Compound; Case; Theory; Remark; lg(r_net / s⁻¹) per site, competing pathways excluded, T = 250 °C; lg(r_net / s⁻¹) per site, competing pathways excluded, T = 400 °C; lg(r_net / s⁻¹) per site, competing pathways excluded, T = 550 °C
non-crystalline Al₂O₃ with 7.2 surface OH groups per square nanometer; "reaction [C4H9O3P]H* + MoF6 → [C4H9O3P]MoF5* + HF at a full inhibitor layer of butylphosphonic acid (bound by BuPO3H2 + OH* → PC4H10O3* + H2O; 5.4 per nm²), less one molecule per cell,, surface cell area 1.11 nm², p = 10 Pa"; transition-state theory on HSE06-D3(BJ)//r2SCAN+rVV10; "not checked against measurements; from a constrained structure, not a true saddle; one patch of a glass that a learned potential made; the reference layer relaxed to a lower form; the slab has a lower form; with estimated vibrations"; -1.9; -1.8; -1.8